Simulation summary

HSE06-D3(BJ)//r2SCAN+rVV10 gives the reaction O-H* + TiCl4 → O-TiCl3* + HCl at a full inhibitor layer of acetic acid (bound by AcOH + OH* → C2H3O2* + H2O; 3.4 per nm²) on a-SiO2 with an OH site density of 4.1 sites/nm² (1.45 nm² supercell) (remark: not checked against measurements; one patch of a glass that a learned potential made; the slab has a lower form) an apparent barrier (transition state vs. separated reactants) of 0.65 eV, an activation energy from the adsorbed state of 1.52 eV, a reaction energy to the adsorbed products, relative to the separated reactants of -0.05 eV and a ΔE, separated reactants → separated products of 0.11 eV.